Simulation summary

TiFeP (Pnma) | PBEsol+DMFT at 600 K with a fixed double counting, paramagnetic | paramagnetic DMFT band gap: 0.0 eV | mass enhancement m*/m from DFT+DMFT: 1.84 | electronic specific heat coefficient γ per formula unit from dynamical mean-field theory: 17.5 mJ/(mol K²) | maximum instantaneous local moment along a single axis (DMFT): 1.85 μ_B | largest dynamically screened local magnetic moment along a single axis in the paramagnetic phase (DMFT): 0.79 μ_B
As4S (Pmma) | DFT-r2SCAN | bulk modulus B0: 21 GPa
GeSi2Se6 (C2/c) | DFT-HSE06 | calculated electronic band gap: 2.05 eV
LaAu (Pnma) | DFT-r2SCAN | volumetric mass density: 10.10 g/cc | formation energy with respect to competing phases: -73 meV per atom | crystal binding energy relative to isolated atoms: 4.57 eV/atom | electronic DOS g(EF): 0.71 per eV per atom